{"formula": "Ru₂Si₂U", "sg": "No. 139", "xc": "MS2", "spin moment at the U site [μ_B]": 1.91, "experimental value": "ordered moment 0.03 μB (CeCu2Si2 type, for U)"}
{"formula": "Si₃U", "sg": "No. 221", "xc": "r²SCAN0", "spin moment at the U site [μ_B]": 1.83}